1. cubic tantalum(III) nitride, dilute Y_Ta: DFT (r2SCAN) (remark: with a chemical potential of -0.6 eV for the replaced atom) solution energy relative to the elemental solute -3.18 eV
2. L12 Mn₃Ir (Pm-3m, cubic), isolated Cu impurity: DFT (r2SCAN) (remark: it replaces Ir; with a chemical potential of -1.45 eV for the replaced atom) solution energy relative to the elemental solute 0.00 eV
3. Pt₇Cu (Fm-3m, cubic), isolated Au impurity: DFT (r2SCAN) (remark: it replaces Cu; with a chemical potential of -0.66 eV for the replaced atom) solution energy relative to the elemental solute 0.21 eV
4. B2 nickel monoaluminide (Pm-3m, cubic), isolated Nb impurity: DFT (r2SCAN) (remark: it replaces Al; with a chemical potential of -1.14 eV for the replaced atom) solution energy relative to the elemental solute 0.34 eV
5. AlB2-type yttrium diboride, isolated Cu impurity: DFT (r2SCAN) (remark: it replaces B; with a chemical potential of -0.94 eV for the replaced atom) solution energy relative to the elemental solute 1.15 eV
6. hexagonal Mn3Ge (P63/mmc), dilute Te solute: DFT (r2SCAN) (remark: it replaces Ge; with a chemical potential of -0.48 eV for the replaced atom) solution energy relative to the elemental solute 0.76 eV
7. Sc₄SeS₂ (R-3m, rhombohedral), isolated Al impurity: DFT (r2SCAN) (remark: it replaces Se; with a chemical potential of -3.82 eV for the replaced atom) solution energy relative to the elemental solute -0.02 eV
8. rock-salt zirconium(III) nitride (Fm-3m, cubic), dilute Y_Zr: DFT (r2SCAN) (remark: with a chemical potential of -2.72 eV for the replaced atom) solution energy relative to the elemental solute -2.65 eV
9. Ti₃W (Fm-3m, cubic), isolated In impurity: DFT (r2SCAN) (remark: it replaces W; with a chemical potential of -0.11 eV for the replaced atom) solution energy relative to the elemental solute -1.53 eV
10. Hf5Te4 (I4/m), dilute Cr solute: DFT (r2SCAN) (remark: it replaces Hf; with a chemical potential of -0.25 eV for the replaced atom) solution energy relative to the elemental solute 1.09 eV
11. AlB2-type HfB2 (P6/mmm), dilute Mg solute on Hf's site: DFT (r2SCAN) (remark: with a chemical potential of -3.21 eV for the replaced atom) solution energy relative to the elemental solute -0.62 eV
12. δ-tungsten mononitride, isolated Cu impurity: DFT (r2SCAN) (remark: it replaces W; with a chemical potential of 0.0 eV for the replaced atom) solution energy relative to the elemental solute -0.96 eV
13. hexagonal WC (P-6m2), dilute Bi solute: DFT (r2SCAN) (remark: it replaces W; with a chemical potential of -0.35 eV for the replaced atom) solution energy relative to the elemental solute 8.07 eV
14. Nb2PdS6 (C2/m), dilute Cr solute: r²SCAN+rVV10 (remark: it replaces Pd; with a chemical potential of -0.91 eV for the replaced atom) solution energy relative to the elemental solute -1.37 eV
15. WC-type niobium(III) nitride, isolated Se impurity: DFT (r2SCAN) (remark: it replaces N; with a chemical potential of -2.17 eV for the replaced atom) solution energy relative to the elemental solute 2.47 eV
16. L12 ScAl3 (Pm-3m), dilute P solute: DFT (r2SCAN) (remark: it replaces Al; with a chemical potential of -0.33 eV for the replaced atom) solution energy relative to the elemental solute 0.06 eV